{"compound": "AlSeBr", "space_group": "Pmn21", "method": "r²SCAN+D4", "remark": "without LO-TO splitting", "highest phonon wavenumber at q = 0 (without LO–TO splitting) [cm⁻¹]": 449}
{"compound": "Zn₂SrN₂", "space_group": "P3̄m1, #164", "method": "r2SCAN", "remark": "without LO-TO splitting", "highest phonon wavenumber at q = 0 (without LO–TO splitting) [cm⁻¹]": 472}